Task: estimate the ωB97X-D3(BJ) result for gaseous BF(OH2)⁻ (doublet, in loosely held pieces, anion of: aquafluoroboron).
Answer: Hirshfeld charge on the B atom -0.14 e, Hirshfeld charge on the F atom -0.27 e, Hirshfeld spin population on the B atom 0.77 and Hirshfeld spin population on the F atom 0.11

Task: estimate the ωB97X-D3(BJ) result for gaseous BClI2 (name: chlorodiiodoborane).
Answer: Hirshfeld charge on the B atom 0.06 e, Hirshfeld charge on the Cl atom -0.04 e and Hirshfeld charge on each I atom -0.01 e

Q: What does ωB97X-D3(BJ) give for gaseous BCl(OH)⁻ (singlet, in loosely held pieces, anion of: chloro(hydroxo)boron)?
A: The Hirshfeld charge on the B atom is -0.21 e and the Hirshfeld charge on the Cl atom is -0.59 e.

Q: What does ωB97X-D3(BJ) give for gaseous BH3(NH3)⁺ (doublet, cation of: amminetrihydridoboron)?
A: The Hirshfeld charge on the B atom is 0.19 e, the least positive Hirshfeld charge on one lone H on the central B is -0.01 e, the most positive Hirshfeld charge on one lone H on the central B is 0.11 e, the Hirshfeld charge on the ammine ligand is 0.60 e, the Hirshfeld spin population on the B atom is 0.47 and the lowest Hirshfeld spin population on one lone H on the central B is 0.02.